The (V_Ge–F_i) defect complex in zinc-blende Si0.5Ge0.5 (an ordered alloy, charge -2, spin 1/2, about Cs symmetry, nucleus: Si with 1 F at 1.62 Å and 3 Si at 2.33 to 2.34 Å, part of the defect, 4.12 Å from the atom with the most spin) was studied in r2SCAN on HSE06 geometries, where its spin density integrated over the atom's Voronoi cell equals 0.002 electrons.
Within r2SCAN on HSE06 geometries, the (Ge_Si–Ge_Si) defect complex in low quartz (silicon dioxide) (charge -1, spin 1/2, about C1 symmetry, nucleus: O with 2 Ge at 1.72 to 1.92 Å, 1.92 Å from the atom with the most spin) (remark: this charge is never the stable one) is found to have a spin density integrated over the atom's Voronoi cell of 0.254 electrons.
Within r2SCAN on HSE06 geometries, the (Ge_Si–Zn_Si) defect complex in diamond cubic silicon (Fd-3m, No. 227) (charge +1, spin 3/2, about C3v symmetry, nucleus: Si with 3 Si at 2.34 Å and 1 Zn at 2.44 Å, 2.44 Å from the atom with the most spin, mean of 3 alike) (remark: the ground state is unsure; probably depends on the cell's size; sensitive to the k-mesh) is found to have a spin density integrated over the atom's Voronoi cell of 0.198 electrons.
The Ni_Si defect in 4H-silicon carbide (4H polytype, charge -1, spin 3/2, on the hexagonal site of Si, about C3v symmetry, nucleus: Si with 4 C at 1.88 to 1.89 Å, 6.17 Å from the atom with the most spin, mean of 3 alike) was studied in DD-PBE0 on HSE06 geometries, where its spin density integrated over the atom's Voronoi cell equals 0.003 electrons.
Within PBEsol on HSE06 geometries, the Ti_Hf defect in monoclinic hafnium dioxide (charge +1, spin 1/2, about C1 symmetry, nucleus: Hf with 7 O at 2.03 to 2.27 Å, 2.27 Å from the atom with the most spin) is found to have a spin density integrated over the atom's Voronoi cell of -0.008 electrons.
Within hybrid DFT (HSE06), the V_Si defect in hafnon (hafnium orthosilicate) (charge -2, spin 1, about C2 symmetry, nucleus: Hf with 8 O at 1.93 to 2.37 Å, 4.42 Å from the atom with the most spin, mean of 2 alike) (remark: this charge is never the stable one) is found to have a spin density integrated over the atom's Voronoi cell of 0.002 electrons and an integrated d spin density inside the atomic PAW sphere of 0.002 electrons.
Within r2SCAN on HSE06 geometries, a vacancy of O next to a vacancy of Si in Si2N2O (Cmc21) (charge 0, spin 1, about C1 symmetry, nucleus: Si with 1 O at 1.64 Å and 3 N at 1.71 to 1.74 Å, 4.55 Å from the atom with the most spin) (remark: the ground state is unsure) is found to have a spin density integrated over the atom's Voronoi cell of 0.012 electrons.
Within DD-PBE0 on HSE06 geometries, the P_i defect in ZB indium(III) phosphide (charge 0, spin 1/2, about Cs symmetry, nucleus: P with 4 In at 2.53 to 2.56 Å, 4.93 Å from the atom with the most spin, mean of 2 alike) is found to have a spin density integrated over the atom's Voronoi cell of 0.029 electrons.
The As_i defect in zinc-blende gallium(III) arsenide (F-43m, No. 216) (charge 0, spin 1/2, about Cs symmetry, nucleus: Ga with 4 As at 2.44 to 2.46 Å, 5.6 Å from the atom with the most spin, mean of 2 alike) was studied in PBEsol on HSE06 geometries, where its spin density integrated over the atom's Voronoi cell equals 0.015 electrons.
Within DD-PBE0 on HSE06 geometries, the (C_Si–O_N) defect complex in β-silicon nitride (charge -2, spin 1/2, on the N site with 3 Si at a mean 1.74 Å, about C1 symmetry, nucleus: Si with 4 N at 1.72 to 1.77 Å, 3.04 Å from the atom with the most spin) is found to have a spin density integrated over the atom's Voronoi cell of 0.023 electrons.
The N_O defect in tetragonal rutile stannic oxide (charge +3, spin 1, about C1 symmetry, nucleus: Sn with 6 O at 1.98 to 2.31 Å, 2.99 Å from the atom with the most spin) was studied in PBEsol on HSE06 geometries (remark: this charge is never the stable one), where its spin density integrated over the atom's Voronoi cell equals 0.016 electrons.
Within r2SCAN on HSE06 geometries, the (N_O–V_La) defect complex in hexagonal lanthanum(III) oxide (charge +1, spin 1/2, on the O site with 4 La at a mean 2.39 Å, about C1 symmetry, nucleus: La with 7 O at 2.30 to 2.78 Å, 3.73 Å from the atom with the most spin) is found to have a spin density integrated over the atom's Voronoi cell of 0.007 electrons.
The O_C defect in carbon (Fd-3m, No. 227) (charge -1, spin 1/2, about Cs symmetry, nucleus: C with 4 C at 1.49 to 1.55 Å, 1.49 Å from the atom with the most spin) was studied in r2SCAN on HSE06 geometries, where its spin density integrated over the atom's Voronoi cell equals -0.007 electrons.